r²SCAN+D3(BJ) run on Hf2ZrS4TeSe (Cm) finished: bulk modulus B = 31 GPa